We ran DFT (r2SCAN) on FeMoN2 [P63mc] and found that its volume is 9.7 Å³/atom.

We ran optB86b-vdW on Nb2MoSiTe6 [Pnma] and found that its volume is 25.5 Å³/atom.

When LaLuTiO5 [P21/c] is calculated with hybrid DFT (HSE06), the volume is 14.2 Å³/atom.

We ran DFT (r2SCAN) on LiBTeO5 [P21/c] and found that its volume is 9.7 Å³/atom.